Compound  Symmetry  System  Method  Remark  Result
MgHfZn2  Fm-3m  In substituting for Zn, 1 in 16  HSE06  -  density of states within about 0.4 eV of the Fermi energy 0.312 states/eV per atom
Al3Sc2SiGe  Cm  -  PBEsol  -  density of states within about 0.4 eV of the Fermi energy 0.307 states/eV per atom; isotropic shear modulus μ (Hill approximation) 70.77 GPa; VRH-averaged elastic modulus E 170.7 GPa; frequency of the highest optical mode at Γ in the computed cell 384.2 cm-1; enthalpy of mixing ΔH_mix from the C2/m end members Sc2Al3Ge2 and Sc2Al3Si2 3.005 meV/atom; Poisson's ratio (Voigt–Reuss–Hill average) 0.206
Pt3Ta2S2Se8  P-1  niobium-on-tantalum substitution (Nb_{Ta}), sublattice concentration 1/4  r²SCAN+rVV10  -  density of states within about 0.4 eV of the Fermi energy 0.276 states/eV per atom
MnVTa  Imma  neutral vanadium on the tantalum site, supercell size: 36 atoms  LDA (VWN)  doubtful: the cells may be in different spin or electronic states, so their differences needn't come from the stated change  density of states within about 0.4 eV of the Fermi energy 1.145 states/eV per atom